First-principles data

1. hydroxylated (-111) surface of monoclinic HfO2 with terminal and bridging OH coverages of 2.3 and 2.3 nm⁻², respectively, reaction O-[C3H9Si]* + Ru(EtCp)2 → O-Ru(EtCp)* + [C3H9Si]EtCp (Ru(EtCp)2 = bis(ethylcyclopentadienyl)ruthenium) at a full inhibitor layer of (dimethylamino)trimethylsilane (bound by SiMe3(NMe2) + H* → SiC3H9* + C2H7N; 3.1 per nm²), surface cell area 1.31 nm², p = 10 Pa: transition-state theory on r2SCAN+rVV10 (remark: not checked against measurements; crowded by its periodic images; from a constrained structure, not a true saddle; with estimated vibrations) Arrhenius activation energy of the reaction from the adsorbed state at 250 °C 5.91 eV, log10(ν / s⁻¹) of the reaction out of the adsorbed state at 250 °C 13.2, log k (base 10, k in s⁻¹) for the surface reaction from the adsorbed state at 250 °C -43.7